Calculated properties

With WC, we obtain for indium bismuthide (space group P-6m2) (uniaxially strained by -2% along [0001]) (remark: doubtful: the k-mesh, or the interpolation on it, may be too coarse) a density of states N(E) averaged over approximately EF ± 0.2 eV of 0.561 states/eV per atom. Calculations on MgVF5 (space group C2/c) with r2SCAN yield a volume per atom of 12 Å3/atom. Calculations on LaAu2Hg2 (space group I4/mmm) with MS2 yield a volume per atom of 23 Å3/atom. Calculations on Ag2CuInS4 (space group Fmm2) with vdW-DF-cx (remark: doubtful: it includes the strain energy of another functional's geometry) yield an energy relative to the ordered I-4 structure of -2.861 meV/atom. Calculations on Gd3HfO (space group P-4m2) with HSEsol yield a theoretical energy gap of 0.0 eV. Calculations on BeHg4Se3Te2 (space group Imm2) with PBEsol yield a volume per atom of 28 Å3/atom. With r2SCAN, we obtain for AuGaS2 (space group I-42d) an E_form of -0.5 eV/atom. With PET-OMat-S (machine-learned potential), we obtain for NaAlS2 (space group I-42d) a C44 of 24.16 GPa, a Poisson's ratio (Voigt–Reuss–Hill average) of 0.346, a vL (polycrystal) of 5.143 km/s, a polycrystalline shear wave velocity of 2.493 km/s and a ΘD (elastic) of 292.5 K. With r2SCAN, we obtain for Ca5Tl4Sn (space group P4/mmm) an E_form of -0.6 eV/atom. Experimentally, unstrained Y2O3 (cubic, Ia-3) has a band gap of 5.6 eV. With HSE06, we obtain for monoclinic yttria (space group C2/m) ((010) in-plane biaxial strain of +3%) a theoretical energy gap of 5.4 eV. Calculations on CrRu3 (space group Pm-3m) (uniaxially strained by +0.8% along [001]) with LAK yield a volume per atom of 14 Å3/atom. With r2SCAN, we obtain for CdTl4P4Se (space group R3m) a volume per atom of 28 Å3/atom.